Simulation summary

Within MACE-MPA-0 (machine-learned potential), BaSc2B2O7 (R32) is found to have a modulus of rigidity (Hill average) of 18.94 GPa, a Hill Young's modulus E$_{H}$ of 52.37 GPa, an elastic constant C$_{11}$ of 113.2 GPa, an elastic constant C$_{12}$ of 53.34 GPa, an elastic constant C$_{13}$ of 53.17 GPa and an elastic constant C$_{33}$ of 122.8 GPa. Within SevenNet-l3i5 (machine-learned potential), PtNiSi (F-43m) is found to have a modulus of rigidity (Hill average) of 34.68 GPa, a Hill Young's modulus E$_{H}$ of 97.20 GPa, an elastic constant C$_{11}$ of 211.5 GPa, an elastic constant C$_{12}$ of 140.3 GPa and an elastic constant C$_{44}$ of 34.08 GPa. Within PBEsol, Cu3AlIn2O6 (C2/m) is found to have a modulus of rigidity (Hill average) of 49.79 GPa, a Hill Young's modulus E$_{H}$ of 134.4 GPa, a highest phonon frequency at q = 0 for the cell used in the calculation of 690.3 1/cm and a ΔE$_{mix}$ vs. R$\bar{3}$m CuInO$_{2}$ and R$\bar{3}$m CuAlO$_{2}$ of 28.01 meV/atom. Cs2PbSnI4Br2 (Pmmm) was studied in SevenNet-l3i5 (machine-learned potential), where its modulus of rigidity (Hill average) equals 6.75 GPa, its Hill Young's modulus E$_{H}$ equals 18.00 GPa and its highest phonon frequency at q = 0 for the cell used in the calculation equals 112.9 1/cm.